First-principles data

Q: What does PBEsol (partly with r2SCAN force constants) + T-matrix and Boltzmann transport give for H on the N site (HN) in beta-silicon nitride (1 × 10²⁰ cm⁻³ uncharged defects, N sublattice (2c, on the C_3 axis), H displaced from the ideal site on relaxation, orientation-averaged) (remark: the same calculation in r2SCAN missed its lab check; this method makes the pure crystal's conductivity far too high; rough, as an atom is too loosely held to be harmonic)?
A: The phononic thermal conductivity k_ph at 200 K is 80.6 W/m-K, the phononic thermal conductivity k_ph at 400 K is 51.7 W/m-K and the phononic thermal conductivity k_ph at 600 K is 38.3 W/m-K.

Task: estimate the HSE06 (partly with r2SCAN force constants) + T-matrix and Boltzmann transport result for interstitial H (H(i)) in 4H-silicon carbide (space group P63mc) (4H phase, 1 × 10^20 cm^-3 of defects with charge -1, ignoring scattering by free carriers, mean over crystal directions) (remark: the same calculation in r2SCAN missed its lab check on dopants that give free carriers; the defect's scattering is probably a little low).
Answer: phononic thermal conductivity k_ph at 200 K 527 W/m-K, phononic thermal conductivity k_ph at 400 K 202 W/m-K and phononic thermal conductivity k_ph at 600 K 129 W/m-K

Task: estimate the PBEsol (partly with r2SCAN force constants) + T-matrix and Boltzmann transport result for Co on the Al site (CoAl) in α-alumina (space group R-3c) (q = -1, S = 3/2, n_def = 1×10²⁰ cm⁻³, without phonon–carrier scattering, orientational average) (remark: the same calculation in r2SCAN missed its lab check on dopants that give free carriers; the defect's scattering is probably a little low; leaves out scattering by the defect's spin or reorientation).
Answer: phononic thermal conductivity k_ph at 200 K 51.9 W/m-K, phononic thermal conductivity k_ph at 400 K 21.9 W/m-K and phononic thermal conductivity k_ph at 600 K 14.5 W/m-K

Q: What does r2SCAN + T-matrix and Boltzmann transport give for Mg on the In site (MgIn) in indium gallium zinc oxide (space group R3m) (ordered structure, charge state -1, phonon-carrier scattering neglected, defect concentration 1×10²⁰ cm⁻³, directionally averaged) (remark: this method missed its lab check on dopants that give free carriers; the defect's scattering is probably a little low; the real, disordered material conducts heat much less well)?
A: The phononic thermal conductivity k_ph at 200 K is 38.2 W/m-K, the phononic thermal conductivity k_ph at 400 K is 16.2 W/m-K and the phononic thermal conductivity k_ph at 600 K is 10.4 W/m-K.